First-principles data

We ran r²SCAN+rVV10 on a Pca2_1 ZrO2 (011) slab in vacuum (8 cation layers) (c as the polar axis, negative surface decorated with H⁺ and positive surface with OH⁻, 3 of each per 1×2 cell of area 76 Å²) (remark: not checked against measurements; includes the effect of the field from its faces' net charge; the bare film is only metastable; it may have no barrier to the lower form; only metastable) and found that its energy change from the bare film (per pair of charges put on the faces, taking up H2O, negative if favorable) is -2.591 eV.